First-principles data

| compound | functional | valence offset (film less substrate) [eV] | conduction offset (film less substrate) [eV] |
|---|---|---|---|
| cubic GaP(100) with a cubic CaO(100) overlayer | r2SCAN+rVV10 with HSE06 band edges | -2.80 | 0.301 |
| P4/nmm CaHCl(001) on Fm-3m NaCl(100) | r2SCAN+rVV10 with HSE06 band edges | 1.01 | -0.755 |
| cubic Si(100) with a cubic RbF(100) overlayer | r2SCAN+rVV10 with HSE06 band edges | -5.63 | 0.998 |
| tetragonal AlGaAs2(100) [zincblende (110)] with a tetragonal AgInS2(110) overlayer | r2SCAN+rVV10 with HSE06 band edges | -0.822 | -1.12 |
| cubic ZnSe(100) with a chalcopyrite MgGeP2(001) overlayer | r2SCAN+rVV10 with HSE06 band edges | -0.0779 | -0.334 |
| rhombohedral GeSb2Te4(0001) with a chalcopyrite CuAlTe2(110) overlayer | r2SCAN+rVV10 with HSE06 band edges | -0.242 | 1.64 |
| orthorhombic perovskite BaTiO3(010) with an orthorhombic ScAlO3(100) overlayer | r2SCAN+rVV10 with HSE06 band edges | -0.393 | 2.63 |
| antifluorite Be2C(111) with a cubic ZrO2(111) overlayer | r2SCAN+rVV10 with HSE06 band edges | -4.08 | -0.998 |
| rhombohedral Al2O3(0001) with a cubic CsAu(110) overlayer | r2SCAN+rVV10 with HSE06 band edges | 2.97 | -4.16 |
| P-3m1 CaMg2Sb2(0001) on F-43m SiGe(110) | r2SCAN+rVV10 with HSE06 band edges | -0.0161 | 0.150 |
| half-Heusler LiAlGe(110) with an orthorhombic Sc2S3(001) overlayer | r2SCAN+rVV10 with HSE06 band edges | -1.66 | -0.0505 |
| cubic Ge(110) with a tetragonal ZnGeP2(101) overlayer | r2SCAN+rVV10 with HSE06 band edges | -0.933 | 0.263 |
| tetragonal SrS2(112) with a B3 AlSb(100) overlayer, fit 2 | r2SCAN+rVV10 with HSE06 band edges | 1.00 | 0.183 |
| P63/mmc BN(0001) on P63/mmc MoSe2(0001) | r2SCAN+rVV10 with HSE06 band edges | -1.44 | 2.68 |
| R-3 MnTiO3(0001) on Fm-3m SrO(100) | r2SCAN+rVV10 with HSE06 band edges | -0.188 | -1.61 |
| orthorhombic MgSiN2(100) with a cubic CaO(100) overlayer | r2SCAN+rVV10 with HSE06 band edges | -1.16 | -1.44 |